Calculated properties

HSE predicts that gadolinium vanadium oxide (GdVO<sub>4</sub>) (I4<sub>1</sub>/amd) (remark: the magnetic order is undecided) has a net magnetization of 0.00 μB/atom.
r²SCAN gives Cu<sub>7</sub>Ag intermetallic (Pmmm) a compression modulus of 151 GPa.
HSE predicts that bismuth manganese sulfide (Bi<sub>2</sub>MnS<sub>4</sub>) (C2/m) has a calculated lowest direct bandgap of 2.10 eV.
In the lab, TiO2 (rutile, P42/mnm) shows a mean surface energy of 2.2 J/m² (anhydrous surface). r²SCAN gives TiO<sub>2</sub>-II(1 1 0) surface a surface energy per unit area of 1.12 J m-2.
r²SCAN+rVV10 gives Er<sub>11</sub>Ni<sub>8</sub>Bi<sub>11</sub> intermetallic (C2) a compression modulus of 85 GPa.
r²SCAN gives a (0001)-oriented surface of RePt intermetallic (P-6m2) a surface energy per unit area of 2.54 J m-2.
r²SCAN predicts that thallium magnesium rhodium oxide (Tl<sub>2</sub>MgRh<sub>3</sub>O<sub>8</sub>) (P6<sub>3</sub>/mmc) has an atomic volume of 14.1 Å3/atom.
HSE predicts that magnesium cadmium sulfide (MgCdS<sub>2</sub>) (I-42d) has an enthalpy of formation of -1.15 eV per atom.
r²SCAN predicts that nickel iron telluride (NiFeTe) (R3m) has a net magnetization of 0.00 μB/atom.
vdW-DF3-opt2 gives PbSnS2 (Cm) an enthalpy of formation of -0.55 eV per atom.
r²SCAN gives Ca3Dy2O6 (C2/m) a compression modulus of 105 GPa.
r²SCAN gives a (1 1 0)-oriented surface of CoAl<sub>6</sub> intermetallic (Cmcm) (NSP calculation) a work function Φ of 4.38 eV.
r²SCAN gives ZrTi<sub>3</sub>Ru<sub>4</sub> intermetallic (Im-3m) an enthalpy of formation of -0.77 eV per atom.
r²SCAN predicts that the (114) surface of HfN2 (I4/mcm) has a surface energy per unit area of 1.65 J m-2.
r²SCAN gives strontium ruthenium oxide (SrRuO<sub>4</sub>) (I4<sub>1</sub>/amd) a weighted surface energy of the Wulff shape of 0.39 J m-2, an area fraction of the dominant facet family in the Wulff shape of 67 %, a degree of flatness of the equilibrium particle shape of 1, an elongation ratio of the Wulff shape of 1.74, a Wulff shape sphericity Ψ of 0.84 and an energy of formation of a 5 nm nanocrystal of -1.723 eV per atom.
r²SCANh gives CuMg22InMo8N32 (Cm) an enthalpy of formation of -0.91 eV per atom.